Computed values

formula, functional, distance between the newly bonded Ga and N atoms in the first product [Å], Mayer bond order (MBO) of the newly formed Ga–N bond in the first product, net atomic charge of Ga in the first product by Hirshfeld partitioning [e], length of the newly formed H–F bond in the second product [Å], MBO of the newly formed H–F bond in product 2
protonolysis reaction GaF3 + HN(CH3)2 → Ga(N(CH3)2)F2 + HF in the gas phase, ωB97X-D3(BJ), 1.79, 1.23, 0.70, 0.93, 0.97